{"formula": "Pb2SmTl", "sg": "Cmcm, no. 63", "xc": "r²SCAN", "density [g/cm³]": 10.71, "energy above competing phases [meV/atom]": 69, "states at Fermi level [per eV per atom]": 0.50}
{"formula": "C4S6", "sg": "P-1, no. 2", "xc": "r2SCAN+D4", "net magnetic moment [μB per atom]": 0.0}
{"formula": "NaCrN2", "sg": "I-42d", "xc": "r²SCAN", "formation energy [eV per atom]": -0.5}
{"formula": "CrSb2Ti5", "sg": "I4/mcm, no. 140", "xc": "r²SCAN", "volume [Å³ per atom]": 18}
{"formula": "SrRh2B2", "sg": "Fddd", "xc": "r²SCAN", "density [g/cm³]": 6.94, "energy above competing phases [meV/atom]": -38, "cohesive energy [eV/atom]": 5.66, "states at Fermi level [per eV per atom]": 0.18}
{"formula": "AgBAs2S5", "sg": "P2", "xc": "HSE", "theoretical band gap [eV]": 2.0}
{"formula": "AlFeLi2O4", "sg": "P2/m, no. 10", "xc": "r2SCAN+U", "formation energy [eV per atom]": -2.5}
{"formula": "BaCl3Cs", "sg": "Cmcm, no. 63", "xc": "GGA-PBE", "net magnetic moment [μB per atom]": 0.0}
{"formula": "CaF5Pu", "sg": "P4/mmm, no. 123", "xc": "r²SCAN", "density [g/cm³]": 7.27, "energy above competing phases [meV/atom]": 88, "cohesive energy [eV/atom]": 5.52}
{"formula": "BaKNb2Se6", "sg": "Cm, no. 8", "xc": "DFT-LDA", "net magnetic moment [μB per atom]": 0.0}
{"formula": "BeCN2", "sg": "Pmmn, no. 59", "xc": "r2SCAN+rVV10", "volume [Å³ per atom]": 9}
{"formula": "As4Cl2Cu4La5O4", "sg": "I4/mmm, no. 139", "xc": "r²SCAN", "formation energy [eV per atom]": -2.1}
{"formula": "SnYb", "sg": "P4/mmm, no. 123", "xc": "r²SCAN", "shear modulus [GPa]": 29.7, "Young's modulus [GPa]": 75}
{"formula": "NiS2Zn", "sg": "Pc, no. 7", "xc": "r²SCAN", "volume [Å³ per atom]": 18}
{"formula": "Cu2S2Sr", "sg": "C2/m, no. 12", "xc": "DD-r2SCANH with spin-orbit coupling", "theoretical band gap [eV]": 1.9}
{"formula": "F7Rh", "sg": "Fmm2, no. 42", "xc": "r²SCAN", "largest atomic moment [μB]": 0.86, "magnetisation [T]": 0.00, "lead of parallel spins over the best other order [meV per magnetic atom]": -7}